First-principles data

At the r2SCAN+U+rVV10 level, Mn(AsF<sub>6</sub>)F<sub>2</sub> (space group C2, monoclinic) shows a theoretical least direct gap of 3.07 eV.

At the r2SCAN level, Zr<sub>6</sub>NiSi<sub>2</sub> (space group I4/m, tetragonal) shows a net magnetic moment of 0.00 μB/atom.